r2SCAN+rVV10 run on SrPb2S3 (Immm), (001) surface finished: surface energy γ = 0.5 J/m^2
r2SCAN+U+rVV10 run on Ni(N2)(NO3)2(100) slab (Pc) finished: surface energy γ = 0.0 J/m^2
r2SCAN meta-GGA run on half-Heusler MnCoSb(311) slab (F-43m) finished: surface energy γ = 1.5 J/m^2
r2SCAN meta-GGA run on Nb4Co3NiSn4 (P-43m), (211) surface, no spin finished: surface energy γ = 2.2 J/m^2